crystal & symmetry & system & method & theoretical energy band gap [eV] \\
\hline
Tl$_{2}$PdF$_{3}$Br & Amm2 & shear strain of +4.5% between the [001] and [100] directions & hybrid DFT (HSE06) & 2.9 \\
Al$_{4}$W$_{5}$ & I4/mmm & - & DFT (r2SCAN) & 0.0 \\
Ba$_{2}$AgAl & R3m & - & hybrid DFT (HSE06) & 0.0 \\
ErAuCu$_{4}$ & F$\bar{4}$3m & - & hybrid DFT (HSE06) & 0.0 \\
Ag2CdSnSe3Te & Ama2 & - & hybrid DFT (HSE06) & 0.0 \\
KGaTe$_{2}$ & I$\bar{4}$2d & same cell size and shape as AgGaTe$_{2}$ & hybrid DFT (HSE06) & 2.8 \\
Nb$_{3}$Pt$_{2}$ & P6$_{3}$/mmc & - & rMS-RPBEl & 0.0 \\
BaSr$_{3}$Zr$_{4}$O$_{12}$ & P$\bar{4}$2m & - & hybrid DFT (HSE06) & 5.1 \\